r2SCAN + SOC predicts that yttrium sesquisulfide (R-3c) has a VB split-off energy of 0.11 eV, a valence-band spin-splitting energy of 0.00 meV, a linear-in-k valence-band spin-splitting parameter of 0.00 eV Å, a CB spin splitting of 0.00 meV and a conduction-band spin-splitting coefficient α of 0.00 eV Å. r2SCAN + SOC gives Ag2CdIBr3 (P1) a VB split-off energy of 0.35 eV, a valence-band spin-splitting energy of 16 meV, a linear-in-k valence-band spin-splitting parameter of 0.24 eV Å, a CB spin splitting of 0.00 meV and a conduction-band spin-splitting coefficient α of 0.13 eV Å. r2SCAN + SOC predicts that CdIn2Se3S (P1) has a VB split-off energy of 0.30 eV, a valence-band spin-splitting energy of 0.00 meV, a linear-in-k valence-band spin-splitting parameter of 0.11 eV Å, a CB spin splitting of 0.00 meV and a conduction-band spin-splitting coefficient α of 0.15 eV Å. r2SCAN + SOC predicts that KLi2AcAs2 (P-3m1) has a VB split-off energy of 0.30 eV, a valence-band spin-splitting energy of 0.00 meV, a linear-in-k valence-band spin-splitting parameter of 0.00 eV Å, a CB spin splitting of 0.00 meV and a conduction-band spin-splitting coefficient α of 0.00 eV Å. r2SCAN + SOC predicts that CaSc2Se4 (Fd-3m) has a VB split-off energy of 0.39 eV, a valence-band spin-splitting energy of 0.00 meV, a linear-in-k valence-band spin-splitting parameter of 0.00 eV Å, a CB spin splitting of 0.00 meV and a conduction-band spin-splitting coefficient α of 0.00 eV Å. r2SCAN + SOC predicts that wurtzite aluminium arsenide has a VB split-off energy of 0.30 eV, a valence-band spin-splitting energy of 0.00 meV and a CB spin splitting of 0.00 meV. r2SCAN + SOC predicts that SrCa3S4 (Cmmm) has a VB split-off energy of 0.095 eV, a valence-band spin-splitting energy of 0.00 meV, a linear-in-k valence-band spin-splitting parameter of 0.00 eV Å, a CB spin splitting of 0.00 meV and a conduction-band spin-splitting coefficient α of 0.00 eV Å. r2SCAN + SOC gives Ca4Al6O12Te (I-43m) a VB split-off energy of 0.59 eV, a valence-band spin-splitting energy of 0.00 meV and a CB spin splitting of 0.00 meV. r2SCAN + SOC predicts that caesium hexafluorogermanate (Fm-3m) has a VB split-off energy of 0.032 eV, a valence-band spin-splitting energy of 0.00 meV, a linear-in-k valence-band spin-splitting parameter of 0.00 eV Å, a CB spin splitting of 0.00 meV and a conduction-band spin-splitting coefficient α of 0.00 eV Å. r2SCAN + SOC predicts that LiIn2AsSe2 (I-4m2) has a VB split-off energy of 0.34 eV, a valence-band spin-splitting energy of 0.00 meV, a linear-in-k valence-band spin-splitting parameter of 0.15 eV Å, a CB spin splitting of 0.00 meV and a conduction-band spin-splitting coefficient α of 0.07 eV Å. r2SCAN + SOC gives MgHgSe2 (R3m) a VB split-off energy of 0.28 eV, a valence-band spin-splitting energy of 2 meV, a CB spin splitting of 0.00 meV and a conduction-band spin-splitting coefficient α of 0.20 eV Å. r2SCAN + SOC predicts that MgCdTe2 (P-4m2) has a VB split-off energy of 0.82 eV, a valence-band spin-splitting energy of 0.00 meV, a CB spin splitting of 0.00 meV and a conduction-band spin-splitting coefficient α of 0.07 eV Å.